DFT results

SevenNet-l3i5 (machine-learned potential) run on orthorhombic B3P2As (Cmc21) finished: volume per atom = 12.4 Å³ per atom
r2SCAN meta-GGA run on cubic V2Ti (Fd-3m), -1.5% uniaxial strain along [111] finished: volume per atom = 14.9 Å³ per atom
PBE+U run on Gd2CoAl3 (P63/mmc) finished: unit-cell edge length a = 5.569 Å, c lattice constant = 8.578 Å
DFT (PBE) run on CuAsO2 (P4mm) finished: density of states N(E) averaged over approximately E_F ± 0.2 eV = 0.276 states/eV per atom, average band velocity magnitude at E_F = 5.835 10⁵ m/s
SevenNet-0 (machine-learned potential) run on tetragonal Zr2NbSiO8 (I-4) finished: volume per atom = 11.0 Å³ per atom
LDA (VWN) run on tetragonal PdBi2 (I4/mmm), -2.4% uniaxial strain along [110] finished: density of states N(E) averaged over approximately E_F ± 0.2 eV = 0.403 states/eV per atom, average band velocity magnitude at E_F = 8.941 10⁵ m/s
r2SCAN meta-GGA run on cubic SnCuHg2 (Fm-3m), on the lattice of Rh2CuSn finished: theoretical bandgap = 0.00 eV
LAK run on L10 platinum manganese (remark: doubtful: it relaxed to a cell whose proportions differ from the given one's by over 8%) finished: net magnetic moment μ = 0.00 μ_B/atom